{"formula": "gaseous PH2I", "case": "name: iodophosphine", "xc": "ωB97M-V//ωB97X-D3(BJ)", "I 5p share of the orbital emptied by vertical ionization [%]": 74, "P 3p share of the orbital emptied by vertical ionization [%]": 17, "P 3s share of the orbital emptied by vertical ionization [%]": 5, "root-mean-square radius of the orbital emptied by vertical ionization [Å]": 1.9}